Computed values

With DFT-HSE06, we obtain for the (100) surface of ZrTiAg [P4/nmm] (10.4 Å film) a calculated energy band gap of 0.00 eV.